DFT results

CsRbLi₂Se₂ in P4mm, tetragonal
functional: GGA-PBEsol
electron effective mass: 0.26 mₑ

HfPdCu₄ in F4̄3m, cubic
functional: GGA-PBEsol
remark: without LO-TO splitting
ω_max(Γ): 360 cm⁻¹

Gd2S3-type Sc2O3 in Pnma
functional: GGA-PBEsol
ΔEf: -3.5 eV per atom
expt.: Sc2O3 (Ia-3): formation enthalpy -455.4 kcal/mol (298 K)

NaSeO4 in P-1
functional: HISS
ΘD (elastic): 301.9 K